crystal, case, theory, remark, result
H_i in the interfacial region of GeO2 on Ge(001), "1.7 Å inside a-GeO2 from interface 1, coordinated by 1 O (q = +1) or 1 H (q = -1)", HISS, one site in one model; its rebonding leaves an atom further out short of a bond; the defect moves or rebonds away from this site; its depth differs with its charge; the same calculation in HSE06 missed its lab check, "Et − Ev (+1/-1), Ge 0.67 eV"
interstitial H near the interface of pseudomorphic Ge on Si(001), "2.7 Å into the Si from interface 1, bonded to 1 Ge + 1 Si at charge +1, bonded to 1 Si at charge -1", r2SCAN, one site in one model; one charge is only metastable; its depth differs with its charge; the same calculation in HSE06 missed its lab check, "Et − Ev (+1/0), Ge -0.21 eV; Et − Ev (+1/-1), Ge -0.41 eV"
an O vacancy near the interface of Al2O3 on Ge(001), "1.4 Å into the amorphous Al2O3 from interface 1, the upper (001) face of Ge against Al2O3, at a site bonded to 1 Al + 1 Ge", TASK, one site in one model; one charge is only metastable; includes a wider rearrangement of the stack; the carrier is trapped on other atoms nearby; the same calculation in HSE06 missed its lab check, "Et − Ev (+1/0), Ge -1.12 eV"